According to r²SCAN + one-dimensional multiphonon theory with HSE06 coupling, interstitial H next to interstitial O in InGaZnO4 (P2/m) (with its cations ordered, net spin 1 μB at charge 0 and 0 μB at charge -1) (remark: one charge is never the lowest (negative U); such values missed their lab check badly, and real capture can be far faster) has an electron capture cross section by direct multiphonon emission at 300 K for the defect in charge state 0 of 3.8e-15 cm².
According to r²SCAN+rVV10, a Mo atom (in Cl3H2MoN; bonded to N and 3 Cl, and to O of the surface) of the adsorbed product of the step O-MoCl4* + NH3 → O-MoCl3(NH2)* + HCl (earlier: MoCl5 binds at O-H and loses Cl as HCl) on hydroxylated α-cristobalite SiO₂(101) (single silanols, 4.9 OH/nm²) (adsorption density 0.61 nm⁻²) (remark: the product may have lower forms) has a bond distance R(Mo–N) of 1.92 Å, a d_min(Mo–Cl) of 2.28 Å, a longest Mo–Cl bond length of 2.41 Å, an adsorbate–surface Mo–O bond length of 1.80 Å and a vertical offset Δz from the highest non-H atom of the pre-adsorption surface of 1.3 Å.
According to rev-vdW-DF2//r²SCAN+rVV10, the etch step CF3I(g) → CF3 (on 1 O and 1 Ti) + I (on 1 Ti) (CF3I breaking its C-I bond) on pristine TiO₂-terminated (001) facet of SrTiO₃ in its tetragonal phase (1.21 nm² surface cell) (remark: not checked against measurements) has an energy of adsorption before the reaction step (negative if bound) of -0.43 eV and a product energy with respect to the separated reactants of -2.23 eV.
According to optB88-vdW//rev-vdW-DF2, the reaction MoI* + H* → Mo* + HI* on Mo(321) (remark: this method puts whole depositions too far uphill) has a reaction energy E_rxn, non-interacting separate adsorbates of 2.57 eV.
At the optB88-vdW//rev-vdW-DF2 level, the reaction Ru(MeCp)2(g) + 6 N2H4(g) → Ru(s) + 12 HCN(g) + 13 H2(g) (remark: this method missed its lab check, putting depositions too far uphill) shows a ZPE-uncorrected reaction energy (electronic energies only) of 12.98 eV, a free energy of reaction, ΔGr, at 200 °C and a partial pressure of 1 bar for each gas of -2.82 eV, a free energy of reaction, ΔGr, at 300 °C and a partial pressure of 1 bar for each gas of -5.36 eV and a free energy of reaction, ΔGr, at 400 °C and a partial pressure of 1 bar for each gas of -7.94 eV.